amorphous HfO2 with 6.7 OH/nm², reaction O-H* + Hf(NO3)4 → O-Hf(NO3)3* + HNO3 at a full inhibitor layer of (dimethylamino)trimethylsilane (bound by SiMe3(NMe2) + H* → SiC3H9* + C2H7N; 2.5 per nm²), 1.19 nm² supercell, gas pressure 10 Pa
functional: transition-state theory on optB88-vdW//r2SCAN+rVV10
remark: not checked against measurements; from a constrained structure, not a true saddle; one patch of a glass that a learned potential made; with estimated vibrations
log10 of the site-normalized net reaction rate in s⁻¹ at 150 °C, with competing channels neglected: -7.0
log10 of the site-normalized net reaction rate in s⁻¹ at 250 °C, with competing channels neglected: -6.4
log10 of the site-normalized net reaction rate in s⁻¹ at 350 °C, with competing channels neglected: -6.0

clean TiN(100), reaction Ru(EtCp)2 → C14H17Ru* + H* (by C-H scission, on the surface's metal atoms; Ru(EtCp)2 = bis(ethylcyclopentadienyl)ruthenium) at a full inhibitor layer of benzaldehyde (bound by benzaldehyde → benzaldehyde*; 2.2 per nm²), less one molecule per cell,, 1.78 nm² supercell, gas pressure 10 Pa
functional: transition-state theory on r2SCAN+rVV10
remark: not checked against measurements; a higher saddle may lie on the way; assumes that the H is carried off; its electronic state is in doubt; no saddle was found; other bonds change too; the products lie above the transition state; with estimated vibrations
log10 of the site-normalized net reaction rate in s⁻¹ at 150 °C, with competing channels neglected: 3.6
log10 of the site-normalized net reaction rate in s⁻¹ at 250 °C, with competing channels neglected: 4.1
log10 of the site-normalized net reaction rate in s⁻¹ at 350 °C, with competing channels neglected: 3.9

methylated amorphous SiO2 (a model of SiOCH), with 2.8 Si-CH3 and 1.4 OH per nm², reaction O-H* + Ir(MeCp)(chd) → O-Ir(chd)* + MeCpH (Ir(MeCp)(chd) = (1,3-cyclohexadiene)(methylcyclopentadienyl)iridium) at a full inhibitor layer of (dimethylamino)trimethylsilane (bound by SiMe3(NMe2) + H* → SiC3H9* + C2H7N; 0.7 per nm²), 1.45 nm² cell, gas at 10 Pa
functional: transition-state theory on optB88-vdW//r2SCAN+rVV10
remark: not checked against measurements; one patch of a glass that a learned potential made; the slab may have a lower form; with estimated vibrations
log10 of the site-normalized net reaction rate in s⁻¹ at 150 °C, with competing channels neglected: -11.2
log10 of the site-normalized net reaction rate in s⁻¹ at 250 °C, with competing channels neglected: -8.6
log10 of the site-normalized net reaction rate in s⁻¹ at 350 °C, with competing channels neglected: -7.2